[DD-PBE0 on HSE06 geometries] cubic Y2O3, Co_Y defect, charge +2, spin 3, on the Y site with 6 O at a mean 2.28 Å, about C1 symmetry, nucleus: Co with 4 O at 1.83 to 1.85 Å, part of the defect and with the most spin (remark: a lower, rearranged state exists): net spin on the atom (in its Voronoi cell) = 3.326 electrons
[DD-PBE0 on HSE06 geometries] low quartz (SiO2), C_O–Li_i, charge 0, spin 1/2, about C1 symmetry, nucleus: Si with 3 O at 1.61 to 1.63 Å and 1 C at 1.83 Å, 1.83 Å from the atom with the most spin: net spin on the atom (in its Voronoi cell) = 0.016 electrons
[r²SCAN on HSE06 geometries] zinc-blende GaP (space group F-43m), Si on Ga's site next to a vacancy of P, charge -1, spin 1/2, about C1 symmetry, nucleus: P with 4 Ga at 2.35 to 2.39 Å, 2.39 Å from the atom with the most spin (remark: a lower, rearranged state exists): net spin on the atom (in its Voronoi cell) = 0.059 electrons
[DD-PBE0 on HSE06 geometries] HfZrO4 (space group Pc, No. 7), Al_Hf–La_Zr, polar orthorhombic phase, Hf and Zr in alternate (001) planes, charge -1, spin 1/2, about C1 symmetry, nucleus: Hf with 7 O at 2.02 to 2.35 Å, 3.65 Å from the atom with the most spin (remark: this charge is never the stable one): net spin on the atom (in its Voronoi cell) = -0.001 electrons
[DD-PBE0 on HSE06 geometries] zinc-blende SiGe (space group F-43m), interstitial Zn, an ordered alloy, charge +1, spin 1/2, about Td symmetry, nucleus: Ge with 4 Si at 2.40 to 2.41 Å, 4.9 Å from the atom with the most spin, mean of 4 alike: net spin on the atom (in its Voronoi cell) = 0.038 electrons
[DD-PBE0 on HSE06 geometries] zircon (ZrSiO4), F_O–La_Zr, charge -1, spin 1/2, about Cs symmetry, nucleus: La with 7 O at 2.31 to 2.48 Å and 1 F at 2.54 Å, part of the defect, 3.78 Å from the atom with the most spin (remark: this charge is never the stable one): net spin on the atom (in its Voronoi cell) = 0.000 electrons
[r²SCAN on HSE06 geometries] HfSiO4 (space group I4_1/amd, No. 141), P_Si–Ti_Hf, charge -3, spin 1, about C1 symmetry, nucleus: P with 3 O at 1.56 to 1.60 Å and 1 Si at 2.33 Å, part of the defect, 2.88 Å from the atom with the most spin: net spin on the atom (in its Voronoi cell) = 0.015 electrons
[PBEsol on HSE06 geometries] baddeleyite-type HfO2, La_Hf–W_Hf, charge -1, spin 1, about C1 symmetry, nucleus: La with 7 O at 2.24 to 2.45 Å, part of the defect, 3.36 Å from the atom with the most spin: net spin on the atom (in its Voronoi cell) = 0.006 electrons
[DD-PBE0 on HSE06 geometries] monoclinic ZrO2 (space group P21/c), Si on Zr's site next to interstitial O, charge +1, spin 1/2, about C1 symmetry, nucleus: Zr with 7 O at 2.06 to 2.25 Å, 3.01 Å from the atom with the most spin: net spin on the atom (in its Voronoi cell) = 0.002 electrons
[PBEsol on HSE06 geometries] 4H-SiC, complex formed by a substitutional vanadium impurity at the Si site and a missing C atom, 4H polytype, charge +2, spin 1/2, on the hexagonal site of C and the quasi-cubic site of Si, about Cs symmetry, nucleus: V with 3 C at 1.93 to 2.06 Å, part of the defect and with the most spin: net spin on the atom (in its Voronoi cell) = 0.839 electrons
[r²SCAN on HSE06 geometries] rutile SnO2 (space group P42/mnm), Ta on Sn's site next to Zn on Sn's site, charge 0, spin 1/2, about Cs symmetry, nucleus: Sn with 6 O at 2.01 to 2.14 Å, 2.14 Å from the atom with the most spin: net spin on the atom (in its Voronoi cell) = -0.007 electrons
[HSE06] β-Ga2O3 (space group C2/m), Fe on Ga's site next to Li on Ga's site, charge -1, spin 2, on the Ga site with 4 O at a mean 1.84 Å and the Ga site with 6 O at a mean 2.00 Å, about C1 symmetry, nucleus: Fe with 6 O at 1.70 to 2.12 Å, part of the defect and with the most spin: net spin on the atom (in its Voronoi cell) = 3.555 electrons, net s spin on the atom (in its PAW sphere) = 0.011 electrons, net p spin on the atom (in its PAW sphere) = 0.013 electrons, net d spin on the atom (in its PAW sphere) = 3.490 electrons